DFT results

tetragonal TaNbWC₃(110) surface (space group I4mm), 4.4 Å thin film
functional: DFT-PBE
vacuum work function: 3.66 eV

B2 CoAl(110) surface, 10.0 Å thin film
functional: DFT-PBEsol
vacuum work function: 4.96 eV

CoFe, (110) film, ca. 8 Å thick
functional: DFT-PBE
vacuum work function: 4.85 eV

cubic VCoSi(110) surface (space group F4̄3m), 9.5 Å thin film
functional: DFT (LDA)
vacuum work function: 4.72 eV

trigonal PdTeSe(112̄0) surface (space group P3m1), 9.8 Å thin film
functional: BLYP
vacuum work function: 4.36 eV

monoclinic NbWS₄ (space group Cm), sheet, 2L
functional: DFT (LDA)
vacuum work function: 6.16 eV

corundum-type Ti₂O₃(0001) surface, 6.9 Å thin film
functional: DFT-PBE
vacuum work function: 3.16 eV
experimental value: Ti2O3 (R-3c): work function = 3.9 eV (single crystal, (10-12) face, UHV cleaved)

orthorhombic ordered NbAs₀.₅P₀.₅(100) surface (space group Imm2), 5.0 Å thin film
functional: PW91
vacuum work function: 4.35 eV

TiAu, (110) film, about 7 Å thick, with palladium in place of the outermost gold
functional: DFT-PBEsol
vacuum work function: 4.06 eV

trigonal ZrTe₂ (space group P3̄m1), sheet, 1L nanosheet
functional: DFT (LDA)
vacuum work function: 5.09 eV

β-FeB(001) surface (space group Pnma), 6.0 Å thin film
functional: DFT-PBEsol
vacuum work function: 4.63 eV
experimental value: FeB (Pnma): work function = 3.6 eV

Mg₂ZnO₃, (10-10) film, ~10 Å slab cut parallel to {211} of the cubic parent structure, with Cu occupying the outermost Mg sites
functional: DFT-PBEsol
vacuum work function: 5.91 eV

L12 PdCu₃(111) surface, 4.2 Å thin film
functional: DFT-PBEsol
vacuum work function: 5.06 eV

rhombohedral LuScPCl(112̄0) surface (space group R3m), 5.7 Å thin film
functional: DFT-PBEsol
vacuum work function: 3.10 eV

cubic FeRu(001) surface (space group Fd3̄m), 7.3 Å thin film
functional: optB88-vdW
remark: not the ground state
vacuum work function: 4.51 eV

hexagonal InP(101̄0) surface (space group P6₃/mmc), 6.7 Å thin film
functional: DFT (LDA)
vacuum work function: 5.45 eV
experimental value: InP (zincblende, F-43m): work function = 4.7 eV (300 K)